crystal  symmetry  method  calculated onset–gap separation (E_onset − E_gap) [eV]  E_onset (direct absorption, α = 10/μm) [eV]  direct contribution to the absorption coefficient at 589 nm [per μm]  limiting efficiency of a 0.5-micrometre-thick solar cell based on the direct absorption spectrum [%]
La₄PN₂Te₂  C2/m, monoclinic  r²SCAN+rVV10 shifted to the HSE06 gap  0.08  0.92  16  23.5
Mn₅Cr₃O₁₆  Cm, monoclinic  r²SCAN+U shifted to the HSE06 gap  0.40  2.78  0.00  12.6
K₂Hg₂NiBr₈  P1̄, triclinic  r²SCAN+U+rVV10 shifted to the HSE06 gap  0.34  3.41  0.00  4.2
CaMgSn  P4/nmm, tetragonal  r²SCAN shifted to the HSE06 gap  0.36  1.73  48  0.5